Simulation summary

When the scandium indium aluminum nitride Sc2InAlN4 (space group #6) is calculated with WC, the volume per atom is 13 Å^3/atom.
We ran DD-RSH-CAM on the potassium gold chloride KAuCl2 (space group #166) and found that its calculated band gap Eg is 7.5 eV.
When NaAg3ZrSe4 (space group P-43m) is calculated with M08-HX, the calculated lowest direct band-gap energy E_dir is 4.969 eV.
We ran PBEsol on the copper indium antimonide CuInSb (space group #69) and found that its ΔHf is 0.1 eV atom⁻¹.
We ran PBEsol on CmPt2 (space group Fd-3m) (remark: without LO-TO splitting) and found that its highest-frequency Γ mode without LO–TO splitting is 231 cm⁻¹.
We ran WC on the Ca-Pd-Au-Zn compound CaPdAuZn (space group #160) and found that its electronic DOS in a window of about ±0.2 eV centered on the Fermi energy is 0.360 states/eV per atom and its mean magnitude of the group velocity on the Fermi surface is 8.022 10⁵ m/s.
We ran PBEsol on TiNi2Ga (space group P4/mmm) and found that its ⟨ρλ⟩ (orientational average) is 10.80 10⁻¹⁶ Ω m², its (ρλ)_ab is 10.88 10⁻¹⁶ Ω m², its ρ × λ parallel to the c axis is 10.64 10⁻¹⁶ Ω m², its Poisson's ratio (Voigt–Reuss–Hill average) is 0.358, its longitudinal wave speed cL in a polycrystal is 5.590 km s⁻¹ and its aggregate shear-wave velocity VS is 2.629 km s⁻¹.
We ran MS1 on the Mg-Cu-Al compound MgCuAl (space group #189) and found that its electronic DOS in a window of about ±0.2 eV centered on the Fermi energy is 0.357 states/eV per atom.
When Cd3ZnSTe3 (space group P3m1) is calculated with BEEF-vdW (remark: doubtful: the gap is so narrow that the bands may be inverted), the electron effective mass is 0.06 m_0.
When SnSi3CGe3 (space group P3m1) is calculated with HSE06, the ΔHf is 0.2 eV atom⁻¹.
When Sr2ZnSbBi (space group #36) is calculated with r2SCAN, the electron effective mass is 0.09 m_0.
When CaAsH (space group #11) (constrained to the SrAsH lattice) is calculated with PBEsol0+SOC, the calculated lowest direct band-gap energy E_dir is 2.043 eV.